* m-HfO$_2$, chromium-on-hafnium substitution (Cr$_{Hf}$), q = -2, S = 2, approximate C1 symmetry: DD-PBE0 on HSE06 geometries net spin on all the Cr atoms 3.70 electrons, net spin on all the Hf atoms 0.05 electrons, net spin on all the O atoms 0.25 electrons